DFT results

Task: estimate the GW (G₀W₀@PBEsol) result for zinc-blende ZnSe in F-43m.
Answer: computed band-gap energy 2.33 eV
Measurements on it find a band gap of 2.82 eV.